compound	symmetry	functional	bulk modulus [GPa]
Y2Ag2Se3S	Cm, monoclinic	r²SCAN	62
AgSnAsSe3	P2_1/m, monoclinic	r2SCAN+rVV10	31
CdGeO3	C2/c	r²SCAN	108
Ca4Ga2N	I4_1/amd, tetragonal	r²SCAN	50